First-principles data

According to r2SCAN meta-GGA, monoclinic RbK2NaBr4 (P2/m) has a min. optical phonon freq. at Γ (imag. as negative) of 39.51 cm⁻¹, an orientationally averaged electronic relative permittivity εr,∞ of 2.495 and an orientationally averaged refractive index in the long-wavelength limit of 1.580.

At the WC level, La3Tl3S3TeSe2 (Cm) shows a computed bandgap of 1.70 eV.

At the DFT (PBEsol) level, wurtzite BeSe shows a volume of 16.8 Å³ per atom.

According to r2SCAN meta-GGA, rhombohedral RbLi2Sb (R-3m) has a direction-averaged hole mass mh (harmonic mean) of 0.347 m_e.

At the r2SCAN meta-GGA level, PbBe7S5Se3 (P3m1) (remark: doubtful: differences from other cells or methods may come from unequal k-meshes, smearings or other settings; without LO-TO splitting) shows a maximum zone-center phonon frequency (no LO-TO splitting) of 602 cm⁻¹.

According to HSE06 hybrid DFT, Zn2Si (Fm-3m) (-1% biaxial strain in the (001) plane) (remark: without LO-TO splitting) has a maximum zone-center phonon frequency (no LO-TO splitting) of 238 cm⁻¹.

At the PET-OMat-S (machine-learned potential) level, tetragonal MgIr2Ga (P4/mmm) shows a min. optical phonon freq. at Γ (imag. as negative) of 83.03 cm⁻¹.

According to HSE06 hybrid DFT, trigonal Sc2ZrTiIn2 (P-3m1) (remark: doubtful: the reference from which the result counts may be unsound) has an energy relative to the composition-weighted average of ScZrIn and ScTiIn in their P63/mmc forms of -36.74 meV per atom.

At the r2SCAN meta-GGA level, cubic Rh3Pt (Pm-3m) shows a bulk resistivity at room temperature of 5.8 uOhm cm.

According to r2SCAN meta-GGA, orthorhombic VRh (Cmmm) has a mass density of 9.512 g cm⁻³, an average nearest-neighbour interatomic distance of 2.487 Å, a length of lattice vector a of 5.745 Å, a lattice constant b of 6.701 Å, a c of 2.791 Å and an average distance from the Rh site to its 13 nearest neighbors of 2.720 Å.

According to SevenNet-0 (machine-learned potential), tetragonal FeInAl2 (I4/mmm) has a Hill-averaged shear modulus GH of 17.80 GPa, a modulus of elasticity (Hill average) of 49.76 GPa, an elastic stiffness coefficient c11 of 99.73 GPa, an elastic stiffness coefficient c12 of 92.76 GPa, an elastic stiffness coefficient c13 of 56.18 GPa and an elastic stiffness coefficient c33 of 119.9 GPa.

At the PET-OMat-S (machine-learned potential) level, cubic CaLaCoGa (F-43m) (remark: not the ground state) shows a Hill-averaged shear modulus GH of 21.15 GPa, a modulus of elasticity (Hill average) of 54.64 GPa, an elastic stiffness coefficient c11 of 65.70 GPa, an elastic stiffness coefficient c12 of 32.70 GPa, an elastic stiffness coefficient c44 of 24.98 GPa and an isotropic Poisson ratio (VRH) of 0.292.